DFT results

According to PET-OMat-S (machine-learned potential), Al3BP3As in Pmm2, orthorhombic (biaxial ε∥ = -0.5%, (001) plane) has a directionally averaged lattice thermal conductivity κL at 300 K of 30.55 W m⁻¹ K⁻¹ and a direction-averaged lattice contribution to the thermal conductivity at 300 K with every element isotopically pure of 30.65 W m⁻¹ K⁻¹.